Computed values

At the DFT (r2SCAN) level, Sb substituting for Sc (site 1 of 3) in Sc4InBiO [P21/m] (1 in 16) shows a lattice parameter a of 6.216 Å, a unit-cell edge length b of 6.144 Å, a cell parameter along the c axis of 8.251 Å, an average nearest-neighbor distance at the doped site of 2.856 Å and an atomic volume change ΔΩ/Ω_0 of 1.348 %.

According to DFT (r2SCAN), an iron-for-aluminum substitution in Ca3AlO [Pm-3m, No. 221] (x_Fe = 12.5%) has a lattice parameter a of 4.825 Å and an atomic volume change ΔΩ/Ω_0 of 0.096 %.

At the DFT (r2SCAN) level, a lithium-for-gallium substitution in Ca3Ir2Ga [R-3c, No. 167] (substituted fraction x = 1/4) shows a lattice parameter a of 8.350 Å, a cell parameter along the c axis of 14.61 Å, a doped-site bond distance d_avg, averaged over the 2 nearest neighbours of 2.441 Å and an atomic volume change ΔΩ/Ω_0 of -0.431 %.

According to DFT (r2SCAN), a selenium-for-phosphorus substitution in La8SbP3Te4 [R-3m, No. 166] (substituted fraction x = 1/6) has a lattice parameter a of 8.898 Å, a cell parameter along the c axis of 22.38 Å, a doped-site bond distance d_avg, averaged over the 6 nearest neighbours of 3.103 Å and an atomic volume change ΔΩ/Ω_0 of 0.202 %.